[rev-vdW-DF2] Ti(CH3)Cl3(a) → Ti(CH3)Cl2(a) + Cl(a) step on the C49-TiSi2(021) slab terminated by Si (bulk cell with a < c < b) (remark: DFT didn't follow the whole path): Ti–Cl distance in the transition state, breaking bond = 2.25 Å, magnitude of the imaginary vibrational wavenumber at the saddle point, slab kept rigid = 18 cm^-1, net Bader charge on the adsorbate in the activated complex = -0.19 e, ΔZPE‡ (forward) = -0.01 eV